First-principles data

According to HSE, a vacant oxygen site near the boundary between the Al2O3 overlayer and arsenic-terminated GaAs(001) (4.7 Å into the amorphous Al2O3 from interface 1, the upper As-terminated (001) face of GaAs against Al2O3, at a site bonded to 2 Al) (remark: one site in one model; one charge is only metastable; this method missed its lab check; includes rebonding) has an optical (vertical) defect level for charge +1 → 0, referenced to the valence band edge of GaAs of 1.22 eV, a relaxation energy after the vertical transition from charge +1 to 0 of 2.24 eV and a 1D configuration coordinate offset ΔQ, charge states +1/0 of 17.0 amu^½ Å.